Calculated properties

BaSi₂P₂ [P4₂mc], point defect V(P)
functional: r²SCAN with HSE06 band edges
emission width at 300 K (electron capture at charge +1): 0.30 eV

(001)-oriented lead titanate surface [P2₁/m], terminated by O over O and Pb
functional: r2SCAN
outer atoms move out from slab middle (O): 0.17 Å

(11-1)-oriented FeK₃O₃ surface [C2/m], terminated by K over K₂O
functional: r²SCAN+U
moment within spheres of topmost atoms (Fe): 3.67 μB

(001)-oriented Pd₅CaP₂ surface [Immm], terminated by CaPd over 2 Pd
functional: r2SCAN
work function: 2.86 eV

Sc2(SeO3)3 [P63/m], Mg on Sc's site
functional: DD-RSH-CAM
remark: further charges may be stable
transition level above valence band (0/-1): 2.09 eV
transition level below conduction band (0/-1): 5.91 eV

alpha-alumina, Hf(Al)-Zn(Al) complex
functional: HSE06
net spin moment (charge +2): 2 μB
net spin moment (charge +1): 1 μB
net spin moment (charge 0): 0 μB
net spin moment (charge -1): 1 μB

Cu3PSe4 [Pmn21], As on Se's site, site 4b at 0.24 0.66 0.62, in the growth that favours it most
functional: r²SCAN with HSE06 band edges
formation energy with Fermi level at valence band top (charge 0): 1.26 eV
formation energy with Fermi level at valence band top (charge -1): 1.29 eV

CdPdEu [Pnma], neutral point defect V(Eu), europium-rich environment
functional: r2SCAN
unrelaxed formation energy: 2.83 eV
change of net moment: -7.3 μB

Cd₀.₆₂₅Sn₀.₃₇₅Se [P6₃mc], chemically disordered alloy
functional: r²SCAN+rVV10
remark: The cell didn't keep the structure that is given, since its atoms moved up to 2.0 Å from their sites and it was strained by 6%, so its values are those of a distorted form
volume: 29.0 Å³/atom

(100)-oriented half-Heusler CoTiAs surface, terminated by a half-occupied layer of Co over TiAs
functional: r2SCAN
work function: 3.55 eV

PdFe₂MgO₆ [R3], magnesium vacancy migration, ion charge: 2, path: the easiest
functional: r²SCAN+U on a learned potential's paths
migration barrier by its own sites alone: 4.03 eV

NaHSO4·H2O [Cc], (010) surface, ending in O (out of HO) over H (out of HO) and H, from the bulk band edges
functional: HSE06
electron affinity: 1.26 eV

Ir₃Si [I4/mcm], dilute point defect B(Si)
functional: r2SCAN
heat of solution at saturation: 1.20 eV
change of volume: -4.0 Å³ per solute atom

(001)-oriented Cu₄La₅As₄O₄Cl₂ surface [I4/mmm], terminated by Cl over La
functional: r2SCAN
tensile surface stress averaged over directions: 1.3 N/m

monoclinic ZrO2 [P21/c], Cl on O's site next to Hf on Zr's site
functional: PBE0
remark: Cl_O–Hf_Zr(+3) has rearranged away from the named sites; the host may rearrange around Cl_O–Hf_Zr(+3); the host may rearrange around Cl_O(+3)
binding energy (positive if they attract) (Cl_O(+3) + Hf_Zr(0) → Cl_O–Hf_Zr(+3)): 0.00 eV

Ti₂O₉P₂ [P-1], point defect Liᵢ
functional: r²SCAN with HSE06 band edges
remark: further charges may be stable
transition level above valence band (+1/0): 3.49 eV
transition level below conduction band (+1/0): 1.31 eV